Ti5Si3(0001) slab with one Pt atom substituted at the Ti site 0.2 Å below its Si/Ti-terminated surface by r2SCAN+rVV10 on rescaled rev-vdW-DF2 geometries (remark: the same calculation in rev-vdW-DF2 missed its lab check on pure metals; the slab may have a lower magnetic state) => substitution energy (Pt taken from solid Pt, Ti returned to solid Ti) -0.96 eV, segregation energy (from the like site 5.1 Å deep, negative if this site is favored) -1.40 eV
hydroxylated alpha-phase Al2O3 (0001) with 15.3 × 10¹⁴ bridging OH groups per cm², C atom (bonded to 2 H and 2 C; one of 2 alike) of intact adsorbed Mg(EtCp)2, coverage 0.73 per nm² by HSE06 ΔSCF on r2SCAN+rVV10 geometries (remark: its lab check passed, but had no case like this; partly dissociated, with a bond stretched by over 18%) => core-level C 1s binding energy (from the vacuum level of the adsorbate-free surface, calibrated to one measured line) 288.16 eV
amorphous In-Ga-Zn oxide (In:Ga:Zn = 1:2:1), O atom (of a hydroxyl; neighbours Ga at 1.93 Å (which has 5 O), Ga at 1.94 Å (4 O); H at 0.970 Å; 0.97 Å from the defect) at interstitial H (charge +1; as a hydroxyl; nearest metals Ga at 2.5 Å, Ga at 2.5 Å, Zn at 2.9 Å, In at 3.0 Å and In at 3.9 Å), 1 eV broadening, energy scale calibrated to ZnO's measured peak by LAK with a full core hole on r2SCAN geometries (remark: not checked against measurements; a learned potential made the glass) => peak cross-section of the O K-edge absorption (1st of 2 peaks) 1.29 Mb, peak cross-section of the O K-edge absorption (2nd of 2 peaks) 1.38 Mb
amorphous oxide of In and Zn in the atomic ratio 1:1, In atom (bonded to 7 O at 2.21 to 2.36 Å), defect-free, quenched sample 7 by HSE06 on r2SCAN geometries (remark: such values missed their lab check, which had only other elements; a learned potential made the glass) => quadrupole coupling C_Q of ¹¹⁵In 134 MHz
diamond cubic silicon, (C_Si + Te_Si) complex, net spin 1 μB at charge +1 and 0 μB at charge 0 by HSE => transition level above valence band (+1/0) 0.52 eV, transition level below conduction band (+1/0) 0.62 eV
atomic H adsorbed on Si-terminated tetragonal WSi2(112) precovered with 7.2 H per nm², 1.24 nm² cell by optB88-vdW//rev-vdW-DF2 (remark: the same calculation in rev-vdW-DF2 missed its lab check on clean surfaces; the layer rearranges into a higher form than its reference, and a lower one may exist) => formation energy (against H2(g)) -0.32 eV, change in adsorption energy from the clean surface (positive if weaker) 0.27 eV
the aqueous cleavage of the Si-N bond of Si(OH)3-NHBH2 (a cluster model of SiBN) by HF with H3O⁺, 3 further explicit waters, etchant at 1 mol/L, its parts already together, associative path by LC-ωPBE-D3(BJ)/SMD//B3LYP-D4 (remark: this method missed its lab check) => Gibbs energy of the reactant complex relative to the separated reactants (25 °C) 20.9 kJ/mol
polar orthorhombic (Pca21) HfO2 with Al on 9.38% of the cation sites and V on 9.38% of the cation sites, stress-free, one quasi-random Hf26Al3V3O64 cell, single domain, axis 1 the long one and 3 along the polarization as counted from fluorite by r2SCAN+rVV10 (remark: not checked against measurements) => elastic constant C44 75 GPa, elastic constant C55 40 GPa, elastic constant C66 83 GPa
amorphous oxide of In and Zn in the atomic ratio 2:1, O atom (bonded to 3 In; 2.66 Å from the defect) at an O vacancy (charge +2; the missing O was bonded to 4 In and 1 Zn; nearest metals Zn at 2.3 Å, In at 2.4 Å, In at 2.4 Å, In at 2.5 Å and In at 2.8 Å) by HSE06 on r2SCAN geometries (remark: such values missed their lab check; a learned potential made the glass; includes a lasting rearrangement of the glass) => quadrupole coupling C_Q of ¹⁷O 6.30 MHz
interstitial O in amorphous InGaZnO4 (cooled at 270 K/ps), at a site where it rests at charge 0 as a peroxide ion, with O bonded to Zn at 2.01 Å, Zn at 2.05 Å, In at 2.34 Å, and O bonded to Zn at 2.06 Å, Ga at 2.14 Å by r²SCAN (remark: a learned potential made the glass; not checked against measurements, and a related check on crystals missed; a single hole may be bound too weakly; one site in one model; includes a lasting rearrangement of the glass; a lower form of another sort isn't counted) => transition level below conduction band (0/-1) 0.46 eV, transition level above valence band (0/-1) 0.83 eV
gaseous Al(NCO)2, name: bis(isocyanato)aluminium by G0W0@ωB97X-D3(BJ)//ωB97X-D3(BJ) (remark: not checked against measurements) => binding energy of occupied level 1 (counted from the highest, with levels of like energy grouped) 9.1 eV, binding energy of occupied level 2 (counted from the highest, with levels of like energy grouped) 11.5 eV, binding energy of occupied level 3 (counted from the highest, with levels of like energy grouped) 11.9 eV, binding energy of occupied level 4 (counted from the highest, with levels of like energy grouped) 12.2 eV, binding energy of occupied level 5 (counted from the highest, with levels of like energy grouped) 16.1 eV, binding energy of occupied level 6 (counted from the highest, with levels of like energy grouped) 16.9 eV
titanium carbide (TiC) [Fm-3m, #225], vacancy-assisted Sc migration, on Ti's site, paired with a vacancy of Ti, rich limits set by the pure elements or spontaneous vacancies, ignoring other compounds by PBEsol on r2SCAN geometries (remark: the same calculation in r2SCAN missed its lab check; an upper bound; a lower path may be missing; diffusion in real samples may be far faster) => activation energy of diffusion with equilibrium vacancies (Ti-rich) 10.74 eV, activation energy of diffusion with equilibrium vacancies (C-rich) 10.07 eV